r2SCAN+rVV10 run on La2YScO in P4/mmm finished: nearest neighbours (Sc–O) = 2.12 Å, nearest neighbours (La–O) = 2.71 Å, nearest neighbours (La–Y) = 3.44 Å